Calculated properties

At the DFT-PBE level, BaMnAsBi (I4/mmm) (remark: without LO-TO splitting) shows a highest-frequency Γ mode without LO–TO splitting of 202 cm-1.